Simulation summary

## Sm$_{3}$CBi (Cmcm)
r2SCAN meta-GGA results
remark: 4f moments left out
largest site-resolved magnetic moment: 0.11 μB
net magnetization: 0.11 T
unsigned degree of spin polarisation at E$_{F}$: 23 %

## CsAgCl$_{2}$ (P4/nmm)
HSE06 hybrid DFT results
computed direct band gap: 4.12 eV

## KTaTeO$_{6}$ (P-4m2), without spin polarization
r2SCANh results
computed band gap: 2.87 eV

## Tl$_{2}$IBr (R-3m)
r2SCAN+rVV10 results
mass density: 6.58 g/cc
cohesive energy of the solid: 2.72 eV per atom

## Ni$_{3}$Se$_{2}$S (P6$_{3}$/mmc), transition: Néel
r2SCAN fit to orders, mean field results
molecular-field Néel point (fit to ordered spin states): 1124 K

## Ta$_{2}$Au (I4/mmm)
DFT (PBE) results
magnetic moment: 0.00 μ_B/atom

## Mn$_{2}$Pt (Pnma)
r2SCAN meta-GGA results
volume: 14.8 Å³/atom

## NaAlS$_{2}$ (I4/mcm)
r2SCANh results
formation energy from the elements: -1.40 eV per atom

## La$_{2}$GeI$_{2}$ (R-3m)
optB86b-vdW results
magnetic moment: 0.00 μ_B/atom

## U$_{2}$CoOs (C2)
r2SCAN meta-GGA results
computed band gap: 0.00 eV

## Zr$_{2}$N$_{2}$S (P-3m1), element: N
r2SCAN+rVV10, harmonic results
minimum optical phonon frequency at q = 0 (r2SCAN, imaginary given as negative): 164 cm⁻¹
highest Γ-point phonon frequency without LO-TO splitting (r2SCAN): 594 cm⁻¹
lowest cell-doubling phonon frequency (r2SCAN, negative if imaginary): 81 cm⁻¹
largest imaginary phonon frequency (r2SCAN, given as negative, 0 if none): 0 cm⁻¹
maximum phonon frequency (r2SCAN): 709 cm⁻¹
⟨ω$_{ph}$⟩ (r2SCAN): 348 cm⁻¹

## MnFe$_{2}$GaO$_{4}$(OH)$_{4}$ (P2$_{1}$)
r2SCAN meta-GGA results
magnetic moment: 0.00 μ_B/atom